DFT results

At the LDA level, a neutral Sc vacancy in Y3ScO6 (Cmc21) (40-atom cell) shows a total spin moment ms of the cell of 3 μ_B and a maximum site-projected spin moment of 0.662 μ_B.
According to optPBE-vdW, a substitutional chlorine impurity at the oxygen site (2-fold site) in orthorhombic copper(II) metasilicate (No. 51) (1 out of 18) (remark: not the ground state; doubtful: the moment doesn't fit the electron count, so bands are partly filled on this k-mesh) has a total spin moment ms of the cell of 3.523 μ_B and a maximum site-projected spin moment of 0.570 μ_B.
According to LDA, a substitutional chlorine impurity at the selenium site (next to 3 Ti) in trigonal TiSn2S2Se4 (No. 164) (1 out of 16) (remark: doubtful) has a total spin moment ms of the cell of 0.334 μ_B and a maximum site-projected spin moment of 0.087 μ_B.
According to r2SCAN+D4, Sb substituting for Se (3-fold site) in Cs2BaCd2Se4 (C2/m) (1 in 12) has a total spin moment ms of the cell of 1 μ_B and a maximum site-projected spin moment of 0.386 μ_B.
At the r²SCAN level, In substituting for Ti (site 1 of 2) in HfTi2SiC4 (P3m1) (1 in 8) shows a total spin moment ms of the cell of 1 μ_B and a maximum site-projected spin moment of 0.114 μ_B.
At the r²SCAN level, a substitutional nitrogen impurity at the oxygen site (site 4 of 4) in hexagonal gadolinium indate (1 out of 18) shows a total spin moment ms of the cell of 43 μ_B and a maximum site-projected spin moment of 6.938 μ_B.
According to r2SCAN+rVV10, a substitutional iron impurity at the iridium site (site 2 of 2) in tetragonal RuIr3 (No. 139) (1 out of 24) (remark: doubtful) has a total spin moment ms of the cell of 2.912 μ_B.
At the r2SCAN+rVV10 level, a neutral selenium-on-copper antisite (next to 1 Cu, 2 S, 2 Se and 2 Zr) in triclinic Cu2ZrSSeTe (No. 2) (24 atoms/cell) (remark: doubtful: the moment doesn't fit the electron count, so bands are partly filled on this k-mesh) shows a total spin moment ms of the cell of 0.708 μ_B and a maximum site-projected spin moment of 0.250 μ_B.
At the r²SCAN level, Si substituting for Sb in Cs2SnSb2 (C2/c) (1 in 12) shows a total spin moment ms of the cell of 1 μ_B and a maximum site-projected spin moment of 0.365 μ_B.
At the PBEsol level, a substitutional fluorine impurity at the oxygen site (site 4 of 8) in monoclinic ordered Hf0.5Ti0.5GeO4 (No. 8) (1 out of 24) shows a total spin moment ms of the cell of 1 μ_B and a maximum site-projected spin moment of 0.375 μ_B.
At the MS-PBEl level, a substitutional lithium impurity at the tin site in 4H-stannic sulfide (No. 186) (1 out of 8) shows a total spin moment ms of the cell of 3.001 μ_B and a maximum site-projected spin moment of 0.304 μ_B.
According to LDA, N substituting for O (site 3 of 4) in Mg5ZnO6 (Pmmm) (1 in 24) has a total spin moment ms of the cell of 1 μ_B and a maximum site-projected spin moment of 0.395 μ_B.
According to PBEsol, a neutral bromine vacancy defect (site 1 of 2) in rhombohedral NaSr2InBr6 (No. 146) (30 atoms/cell) has a total spin moment ms of the cell of 1 μ_B and a maximum site-projected spin moment of 0.085 μ_B.
According to DD-PBE0, a substitutional antimony impurity at the silicon site in triclinic SiSTe (No. 2) (1 out of 12) (remark: doubtful) has a total spin moment ms of the cell of 1 μ_B.
According to B1WC, a neutral In vacancy (next to 4 Sb) in In2Al2AsSb3 (Pm) (32-atom cell) has a total spin moment ms of the cell of 1 μ_B and a maximum site-projected spin moment of 0.234 μ_B.
At the TM level, Ni substituting for Sn in stannite Cu2CdSnSe4 (I-42m) (1 in 4) (remark: doubtful: the moment doesn't fit the electron count, so bands are partly filled on this k-mesh) shows a total spin moment ms of the cell of 1.852 μ_B and a maximum site-projected spin moment of 1.077 μ_B.
According to PBEsol, a neutral gold vacancy defect in a sheet of AuInTe2 (32 atoms/cell) has a total spin moment ms of the cell of 1 μ_B and a maximum site-projected spin moment of 0.271 μ_B.
At the HISS level, a neutral cobalt vacancy defect in tetragonal Sc6RuCo (No. 139) (32 atoms/cell) (remark: doubtful) shows a total spin moment ms of the cell of 8.953 μ_B.
According to PBEsol, a neutral native cobalt interstitial in monoclinic HgCoC4N4S4 (No. 5) (28 atoms/cell) (remark: doubtful: it relaxed to a cell whose proportions differ from the given one's by over 8%) has a total spin moment ms of the cell of 7 μ_B and a maximum site-projected spin moment of 2.238 μ_B.
At the vdW-DF level, Co substituting for Zn in chalcopyrite ZnSiAs2 (I-42d) (1 in 8) shows a total spin moment ms of the cell of 3 μ_B and a maximum site-projected spin moment of 2.068 μ_B.
At the HSE06 level, Sn substituting for Al in zinc-blende AlAs (F-43m) (25% Sn) (remark: doubtful) shows a total spin moment ms of the cell of 0.103 μ_B and a maximum site-projected spin moment of 0.021 μ_B.
At the r²SCAN level, a substitutional titanium impurity at the aluminum site in monoclinic Sr3Al2P4 (No. 15) (x_Ti = 25%) shows a total spin moment ms of the cell of 1 μ_B and a maximum site-projected spin moment of 0.640 μ_B.
At the r²SCAN level, a substitutional chromium impurity at the magnesium site in geikielite (magnesium titanium trioxide) (No. 148) (1 out of 14) shows a total spin moment ms of the cell of 4 μ_B and a maximum site-projected spin moment of 2.821 μ_B.
According to WC, a substitutional germanium impurity at the aluminum site (6-fold site) in sillimanite (Al2SiO5) (1 out of 8) (remark: doubtful) has a total spin moment ms of the cell of 0.499 μ_B and a maximum site-projected spin moment of 0.143 μ_B.